Computed values

Calculations on H_i point defect near the interface of a-ZrO2 on a-Al2O3 (4.2 Å from interface 2 in a-ZrO2, bonded to 1 O for q = +1 and to 2 Zr for q = -2) with hybrid DFT (HSE06) (remark: one site in one model; a metastable level; the H stays a proton, with its electrons on the stack's own atoms; this method missed its lab check; includes rebonding) yield a vertical level above valence band of amorphous ZrO2 (charge -1 to 0) of 0.10 eV, a relaxation energy after the vertical transition (charge -1 to 0) of 2.45 eV and a mass-weighted displacement ΔQ between the charge states (0/-1) of 10.5 amu^½ Å.